At the ωB97M-V/SMD//B3LYP-D4 level, the aqueous cleavage of the In-P bond of In(OH)2(H2O)-PH2 (a cluster model of InP) by acid hydrolysis with H3O⁺ (no further explicit waters, etchant at 1 mol/L, hydrolysis) (remark: this method missed its lab check; includes the metal's uptake of water; the metal may hold too few waters; with so few waters the separated reactants lie too high, so the etchant seems too reactive) shows a ΔGRC relative to isolated reactants (T = 25 °C) of -95.3 kJ mol⁻¹, a Gibbs energy of the first transition state relative to the separated reactants, 2 H transfers, 25 °C of 21.7 kJ mol⁻¹, a free-energy change at 25 °C from the separated reactants to the intermediate with the bond unbroken and no new group besides water on the metal of -52.7 kJ mol⁻¹ and a free energy of the product complex with respect to the isolated reactants at 25 °C of -24.2 kJ mol⁻¹.
At the r2SCAN-D4/SMD//B3LYP-D4 level, Ge–Si bond oxidation by peracetic acid in water (Ge(SiH3)(OH)F–SiH3 cluster model of SiGe) (3 extra explicit H2O, [etchant] = 1 M, multistep oxidation pathway) (remark: this method missed its lab check) shows a ΔGRC relative to isolated reactants (T = 25 °C) of 13.9 kJ mol⁻¹, a free energy of TS1 with respect to the isolated reactants at 25 °C (Si–O formation with 3 H transfers) of 50.6 kJ mol⁻¹, a relative Gibbs energy of the intermediate (bond unbroken, 25 °C, separated reactants = 0) of 44.5 kJ mol⁻¹, a Gibbs energy of the second transition state relative to the separated reactants (Ge-O forms, Ge-Si breaks, O-O breaks and 2 H transfers, 25 °C) of 51.8 kJ/mol and a free energy of the product complex with respect to the isolated reactants at 25 °C of -436.1 kJ mol⁻¹.
At the binary-encounter-Bethe (BEB) theory on G0W0 levels//ωB97X-D3(BJ) level, gaseous MoO2(OH) (name: hydroxodioxomolybdenum) (remark: not checked against measurements) shows a total electron-impact ionization cross section at 10 eV of 0.0432 Å², a total electron-impact ionization cross section at 12 eV of 0.197 Å², a total electron-impact ionization cross section at 15 eV of 1.05 Å², a total electron-impact ionization cross section at 20 eV of 3.07 Å², a total electron-impact ionization cross section at 30 eV of 5.92 Å² and a total electron-impact ionization cross section at 50 eV of 8.58 Å².
At the PBE0-D3(BJ)/SMD//B3LYP-D4 with no outer waters level, the ligand exchange reaction [Co(NH2OH)2(H2O)4]²⁺ + NH2OH → [Co(NH2OH)3(H2O)3]²⁺ + H2O in water (ligand, in any protonation state: hydroxylamine) (remark: the same calculation in ωB97M-V/SMD missed its lab check; the method's mean absolute error on like measurements is 10.0 log units) shows a lg K for complex formation at 25 °C of 2.4.
According to rev-vdW-DF2, the band of the antisymmetric Hf-N stretch of N bonded to two C and Hf (mixed with the rock of CH3 bonded to C; one mode per cell) at the reacting site after the step Si-H* + Hf(NEtMe)4 → Si-Hf(NEtMe)3* + HNEtMe on Si0.5Ge0.5(100)-(2×1) at 1 ML H coverage (one H on each dimer atom) (cell covering 1.2 square nanometres) (remark: one random arrangement of the alloy; the product may have lower forms) has a bond length averaged over the stretching bonds of 2.016 Å.
According to r2SCAN ΔSCF on r2SCAN+rVV10 geometries, a C atom (bonded to 3 H and Al, and to Hf of the surface) of intact adsorbed AlMe3 on a-HfO2 (6.7 F/nm²) (at a coverage of 0.84/nm²) (remark: not checked against measurements; one small patch, and a learned potential made the glass; the surface is metastable, as it has a lower form) has a C 1s core-level shift with respect to C bound to 3 H and Al in gaseous TMA of -0.28 eV, an initial-state C 1s CLS (ref.: C bonded to 3 H and Al in gas-phase TMA, AlMe3) of 1.14 eV and a final-state relaxation contribution to the C 1s BE shift with respect to the C atom bonded to 3 H and Al in the gas-phase trimethylaluminium molecule of -1.42 eV.
According to ωB97M-V//ωB97X-D3(BJ), electron-impact ion-pair formation from the gas-phase MoO2Cl2–tetrahydrofuran adduct, giving MoO2Cl2⁻ and the THF radical cation with the electron scattered (thf: tetrahydrofuran) (remark: not checked against measurements) has a thermodynamic threshold (T = 0 K) of 7.02 eV.
At the rev-vdW-DF2 level, the band of the O-H stretch of weakly hydrogen-bonded OH bonded to Si (the lower in wavenumber of 2 such; one mode per cell) at the reacting site before the step O-HfBr3* + H → O-HfBr2* + HBr (earlier: HfBr4 binds at O-H and loses Br as HBr) on (101) surface of α-cristobalite SiO2 with 4.9 Q³ silanols/nm² (cell covering 1.6 square nanometres) (remark: not checked against measurements) shows an IR band intensity per simulation cell (electric field along the surface normal) of 120 km/mol.
According to hybrid DFT (HSE06), a defect pair of Ge substituting for Al and Ti substituting for Al (Ge_Al–Ti_Al) in wurtzite AlN (charge -1, spin 1/2, about Cs symmetry, nucleus: Ge with 3 N at 1.96 to 1.98 Å and 1 Ti at 2.62 Å, part of the defect, 2.62 Å from the atom with the most spin) has a ⁷³Ge NQCC (eQV_zz/h) of 68.5 MHz, an electric field gradient asymmetry parameter of 0.19, a spin density integrated over the atom's Voronoi cell of 0.027 electrons, an integrated s spin density inside the atomic PAW sphere of -0.013 electrons, a l = 1 component of the spin population in the atom's PAW sphere of 0.003 electrons and a Nd↑ − Nd↓ in the atom's PAW sphere of 0.006 electrons.
At the harmonic transition-state theory on optB88-vdW//rev-vdW-DF2 level, the reaction SiH2I2* → SiHI2* + H* on Si-terminated NiSi2(111) precovered with 8.7 Cl per nm² (1.15 nm² cell) (remark: the same calculation in rev-vdW-DF2 missed its lab check on clean surfaces' barriers; the surface itself rearranges; an adsorbed state may be short-lived; the layer rearranges into a higher form than its reference, and a lower one may exist) shows a log10 of the site-normalized backward rate constant in s⁻¹ at unit coverages, 300 °C of 3.9.
According to ωB97M-V//ωB97X-D3(BJ), the gas-phase dissociation Co(CO)2(NO)(SMe2)⁺ → Co(CO)2(SMe2) + NO⁺ (remark: not checked against measurements; spin-contaminated) has an energy of dissociation at 0 K of 4.32 eV.
At the LAK on r2SCAN geometries level, a Zn atom (bonded to 4 O and 1 H; to 4 O without the defect; 2.11 Å from the defect) at interstitial H (charge -1; as H on metal; nearest metals Ga at 1.5 Å, Zn at 2.1 Å, Ga at 2.7 Å, Zn at 2.9 Å and Ga at 3.1 Å) in amorphous Ga-Zn oxide (Ga:Zn = 1:1) (remark: such values missed their lab check; a learned potential made the glass; usually not the lowest form at this charge) shows a ⁶⁷Zn quadrupole coupling constant (C_Q) of -23.2 MHz.